Simulation summary

RuOF4 adsorbed on Ru(0001) precovered with 4.9 C2H5 per nm², 1.02 nm² cell; rev-vdW-DF2 (remark: this method missed its lab check on clean surfaces; the layer has a lower arrangement that the search missed; the search may have missed a lower arrangement of the layer); adsorption energy E_ads (negative = bound) -4.71 eV; weakening of adsorption relative to the clean surface (positive if weaker) -0.10 eV